Simulation summary

crystal	symmetry	case	theory	remark	result
ordered ZnSe₀.₂₅S₀.₇₅	P4̄3m	Ar in an interstitial position (Arᵢ), alloy with an ordered atomic arrangement	DFT-HSE06	the carriers may be the host's own; a lower state may be missing; a further charge may be stable; this method missed its lab check	maximum stable charge state 2 e; lower end of the stable charge-state range 0.00 e
ordered PbZr₀.₅Ti₀.₅O₃	R3m	Ti-site Pd (PdTi)	r2SCAN with HSE06 band edges	-	maximum stable charge state 0.00 e; lower end of the stable charge-state range -4 e
ordered Sc₀.₁₂₅Al₀.₈₇₅N	Cm	Al-site Ir (IrAl), ordered alloy, Wyckoff position 2a, coordinated by 4 N at an average distance of 1.91 Å	DFT-HSE06	-	maximum stable charge state 2 e
ordered Ga₀.₇₅Al₀.₂₅P	P4̄3m	Ga-site Ba (BaGa), alloy with an ordered atomic arrangement	r2SCAN with HSE06 band edges	this method missed its lab check	maximum stable charge state 1 e; lower end of the stable charge-state range -1 e
MgZnSe2	P-4m2	interstitial Ag, an ordered alloy	DFT-HSE06	a lower state may be missing; this method missed its lab check	maximum stable charge state 1 e; lower end of the stable charge-state range 0.00 e
tetragonal GeO₂	-	Ti in an interstitial position (Tiᵢ)	DFT-HSE06	a lower state may be missing; a further charge may be stable; this method missed its lab check	maximum stable charge state 4 e; lower end of the stable charge-state range 0.00 e
Si₂CN₄	Aea2	N-site Se (SeN), site 8b, first coordination shell 1 × C, average site–C distance 1.21 Å	DD-RSH-CAM	this method missed its lab check	maximum stable charge state 1 e; lower end of the stable charge-state range -1 e
ordered Hf₀.₅Zr₀.₅O₂	P1̄	Hf-site Sc (ScHf), alloy with an ordered atomic arrangement	DFT-HSE06	a further charge may be stable; not checked against measurements	maximum stable charge state 1 e; lower end of the stable charge-state range -1 e
rhombohedral LaAlO₃	-	Co in an interstitial position (Coᵢ)	r2SCAN with HSE06 band edges	a lower state may be missing; a further charge may be stable	maximum stable charge state 3 e; lower end of the stable charge-state range 0.00 e
cubic ZnS	-	Zn-site Ge (GeZn)	DD-RSH-CAM	-	maximum stable charge state 2 e
ordered Ga₀.₅Al₀.₅Sb	P4̄m2	Al-site Ti (TiAl), alloy with an ordered atomic arrangement	DFT-HSE06	this method missed its lab check	maximum stable charge state 0.00 e; lower end of the stable charge-state range -1 e
ordered GeSe₀.₇₅S₀.₂₅	P1̄	Ge-site Ir (IrGe), ordered alloy, 2i site coordinated by 1 S and 2 Se, mean distance 2.53 Å	DFT-HSE06	-	maximum stable charge state 1 e
As₂Se₃	C2/m	As-site Cd (CdAs), Wyckoff position 4i, 6-fold coordinated by Se, average bond length 2.68 Å	DD-RSH-CAM	a further charge may be stable; this method missed its lab check	maximum stable charge state 0.00 e; lower end of the stable charge-state range -1 e
α-As₂Te₃	C2/m	As-site Co (CoAs), Wyckoff position 4i, 6-fold coordinated by Te, average bond length 2.88 Å	DD-RSH-CAM	a further charge may be stable; this method missed its lab check	maximum stable charge state 0.00 e; lower end of the stable charge-state range -1 e
ordered AlSb₀.₇₅As₀.₂₅	P4̄3m	Al-site Pd (PdAl), alloy with an ordered atomic arrangement	DD-RSH-CAM	-	maximum stable charge state 1 e
ordered In₀.₁₂₅Al₀.₈₇₅N	Cm	Al-site Nb (NbAl), ordered alloy, Wyckoff position 4b, coordinated by 4 N at an average distance of 1.90 Å	r2SCAN with HSE06 band edges	-	maximum stable charge state 2 e; lower end of the stable charge-state range 0.00 e